compound & space group & system & functional & remark & result \\
\hline
rhombohedral CoLa$_6$PtRh$_2$ & R3 & - & hybrid DFT (HSE06) & - & DOS near E$_F$ (about ±0.4 eV) 0.559 states/eV per atom \\
B2 VRu & Pm-3m & Fe substituting for V, 6.25% Fe & DFT (PBEsol) & - & DOS near E$_F$ (about ±0.4 eV) 1.375 states/eV per atom; spin polarization P close to the Fermi level -8.70 %; total spin moment per cell 2.306 Bohr magnetons; largest single-site spin moment (m$_{max}$) 2.698 Bohr magnetons \\
monoclinic In$_2$Mg$_5$Zn & C2/m & - & hybrid DFT (HSE06) & - & DOS near E$_F$ (about ±0.4 eV) 0.333 states/eV per atom \\
ScIrAu2 & P4/mmm & - & DFT (LDA) & - & DOS near E$_F$ (about ±0.4 eV) 0.192 states/eV per atom \\
orthorhombic Al$_3$Nb$_{12}$Sn & Pmmm & neutral V$_{\mathrm{Nb}}$ center (site 2 of 5), 32-atom cell & DFT (PBEsol) & - & DOS near E$_F$ (about ±0.4 eV) 1.109 states/eV per atom \\
triclinic C$_2$MoSi & P1 & - & HISS & - & DOS near E$_F$ (about ±0.4 eV) 0.199 states/eV per atom \\
B20 nickel monosilicide & P2$_1$3 & - & r2SCAN+rVV10 & - & DOS near E$_F$ (about ±0.4 eV) 0.320 states/eV per atom \\
YMn2Si2 & I4/mmm & Ga substituting for Si, 25% Ga & DFT (PBEsol) & - & DOS near E$_F$ (about ±0.4 eV) 0.676 states/eV per atom; spin polarization P close to the Fermi level -13.57 %; total spin moment per cell 7.496 Bohr magnetons; largest single-site spin moment (m$_{max}$) 1.957 Bohr magnetons \\
orthorhombic O$_5$RuW & Amm2 & Se$_{\mathrm{O}}$ center (next to 2 Ru and 1 W), 1 in 20 & DFT (r2SCAN) & doubtful: the cells may differ in a second way, such as a distortion that only some of them made, so their differences needn't come from the stated change & DOS near E$_F$ (about ±0.4 eV) 0.216 states/eV per atom \\
β-Ti3Au & Pm-3n & Pb substituting for Ti, 1 in 24 & DFT (PBEsol) & - & DOS near E$_F$ (about ±0.4 eV) 1.086 states/eV per atom \\
tetragonal HfP$_2$Sc$_2$ & P4/mbm & - & AM05 & - & DOS near E$_F$ (about ±0.4 eV) 0.700 states/eV per atom \\
linzhiite (iron disilicide) & - & Os$_{\mathrm{Fe}}$ center, 1 in 8 & DFT (r2SCAN) & - & DOS near E$_F$ (about ±0.4 eV) 0.385 states/eV per atom \\